DFT results

- SrSO3 (strontium sulfite) (Pnma, #62): DFT (r2SCAN) mean Bader basin volume (Sr) 16.6 Å³, mean Bader basin volume (S) 10.1 Å³, mean Bader basin volume (O) 14.7 Å³
- PdAuS2 (R-3m, #166): DFT (r2SCAN) mean Bader basin volume (Pd) 14.7 Å³, mean Bader basin volume (Au) 27.0 Å³, mean Bader basin volume (S) 19.4 Å³
- YMgZnIn (F-43m, #216): DFT (r2SCAN) mean Bader basin volume (Y) 17.4 Å³, mean Bader basin volume (Mg) 7.1 Å³, mean Bader basin volume (Zn) 27.3 Å³, mean Bader basin volume (In) 36.4 Å³
- Mg3NiCu2 (Cmmm, #65): DFT (r2SCAN) mean Bader basin volume (Mg) 5.7 Å³, mean Bader basin volume (Ni) 24.2 Å³, mean Bader basin volume (Cu) 23.4 Å³
- RbLiAl2Cl8 (R-3, #148): r2SCAN+rVV10 mean Bader basin volume (Rb) 28.6 Å³, mean Bader basin volume (Li) 3.8 Å³, mean Bader basin volume (Al) 4.5 Å³, mean Bader basin volume (Cl) 32.2 Å³
- Pt8Al (I4/mmm, #139): DFT (r2SCAN) mean Bader basin volume (Pt) 16.3 Å³, mean Bader basin volume (Al) 4.7 Å³
- Cs2RbCeCl6 (Fm-3m, #225): r2SCAN+U mean Bader basin volume (Cs) 46.8 Å³, mean Bader basin volume (Rb) 26.2 Å³, mean Bader basin volume (Ce) 19.6 Å³, mean Bader basin volume (Cl) 40.7 Å³
- AlV2Se4 (Fd-3m): DFT (r2SCAN) mean Bader basin volume (Al) 6.6 Å³, mean Bader basin volume (V) 11.2 Å³, mean Bader basin volume (Se) 30.1 Å³
- Y4MgIn2 (R-3m, #166): DFT (r2SCAN) mean Bader basin volume (Y) 21.8 Å³, mean Bader basin volume (Mg) 16.6 Å³, mean Bader basin volume (In) 49.4 Å³
- Zr20Ge13 (P2/m): DFT (r2SCAN) mean Bader basin volume (Zr) 16.6 Å³, mean Bader basin volume (Ge) 24.6 Å³
- Pd3In2Sb (Cmcm): DFT (r2SCAN) mean Bader basin volume (Pd) 20.0 Å³, mean Bader basin volume (In) 19.6 Å³, mean Bader basin volume (Sb) 22.3 Å³
- CdPo (cadmium polonide) (F-43m, #216): r2SCAN+rVV10 mean Bader basin volume (Cd) 26.8 Å³, mean Bader basin volume (Po) 48.6 Å³
- Sr2CaPd3As4 (P-4m2, #115): DFT (r2SCAN) mean Bader basin volume (Sr) 19.2 Å³, mean Bader basin volume (Ca) 13.4 Å³, mean Bader basin volume (Pd) 22.1 Å³, mean Bader basin volume (As) 25.1 Å³
- Cu2MnSnSeS3 (Cm): DFT (r2SCAN) mean Bader basin volume (Cu) 14.3 Å³, mean Bader basin volume (Mn) 14.3 Å³, mean Bader basin volume (Sn) 19.4 Å³, mean Bader basin volume (Se) 29.4 Å³, mean Bader basin volume (S) 25.7 Å³
- SrO2 (strontium peroxide) (C2/c, #15): DFT (r2SCAN) mean Bader basin volume (Sr) 16.5 Å³, mean Bader basin volume (O) 14.2 Å³
- SrMg3Pt (P21/m, #11): DFT (r2SCAN) mean Bader basin volume (Sr) 20.5 Å³, mean Bader basin volume (Mg) 18.6 Å³, mean Bader basin volume (Pt) 47.2 Å³
- CaAu2F8 (I422): DFT (r2SCAN) mean Bader basin volume (Ca) 11.6 Å³, mean Bader basin volume (Au) 16.8 Å³, mean Bader basin volume (F) 14.4 Å³
- TlAlP4O12 (C2/m): DFT (r2SCAN) mean Bader basin volume (Tl) 29.4 Å³, mean Bader basin volume (Al) 3.1 Å³, mean Bader basin volume (P) 2.8 Å³, mean Bader basin volume (O) 16.0 Å³
- Ni8Pt2Zn (C2/m, #12): DFT (r2SCAN) mean Bader basin volume (Ni) 10.7 Å³, mean Bader basin volume (Pt) 16.2 Å³, mean Bader basin volume (Zn) 10.7 Å³
- Ca2OsIO6 (C2/m): DFT (r2SCAN) mean Bader basin volume (Ca) 12.2 Å³, mean Bader basin volume (Os) 9.4 Å³, mean Bader basin volume (I) 32.4 Å³, mean Bader basin volume (O) 13.7 Å³
- demicheleite-(Cl) (bismuth sulfochloride): r2SCAN+rVV10 mean Bader basin volume (Bi) 22.1 Å³, mean Bader basin volume (S) 26.0 Å³, mean Bader basin volume (Cl) 29.1 Å³
- MgCrO4 (magnesium chromate) (C2/m, #12): DFT (r2SCAN) mean Bader basin volume (Mg) 4.8 Å³, mean Bader basin volume (Cr) 7.1 Å³, mean Bader basin volume (O) 15.5 Å³
- IrPS (P21/c, #14): DFT (r2SCAN) mean Bader basin volume (Ir) 16.6 Å³, mean Bader basin volume (P) 13.7 Å³, mean Bader basin volume (S) 16.7 Å³
- HfAgAuZn (F-43m, #216): DFT (r2SCAN) mean Bader basin volume (Hf) 13.6 Å³, mean Bader basin volume (Ag) 18.9 Å³, mean Bader basin volume (Au) 23.1 Å³, mean Bader basin volume (Zn) 13.7 Å³